r2SCAN gives a (100) slab of Ag₅Al₃ (C2/m) (film thickness 9.2 Å) a computed E_gap of 0.0 eV.